First-principles data

Si on Ta's site in amorphous Ir45Ta55, mean over sites
functional: RPBE on r2SCAN geometries
remark: the same calculation in r2SCAN missed its lab check; a learned potential made the glass; only 2 sites gave a value; sites were chosen for an easy hop of the host's atom
Q − Q_self for the vacancy hop, with Ta as the self-diffusing atom (barrier difference less binding): 0.69 eV

Pt on Ta's site in amorphous Ir45Ta55, mean over sites
functional: RPBE on r2SCAN geometries
remark: the same calculation in r2SCAN missed its lab check; a learned potential made the glass; only 2 sites gave a value; sites were chosen for an easy hop of the host's atom
Q − Q_self for the vacancy hop, with Ta as the self-diffusing atom (barrier difference less binding): 0.27 eV